{"compound": "β-PbO₂", "space_group": "P4₂/mnm, No. 136", "method": "r²SCAN", "area fraction of {001} facets in the Wulff shape [%]": 0.0}
{"compound": "(031) RuLa₃ surface", "space_group": "Pnma, No. 62", "method": "r²SCAN", "remark": "perhaps lowered by a distortion", "surface energy σ [J m-2]": 0.69}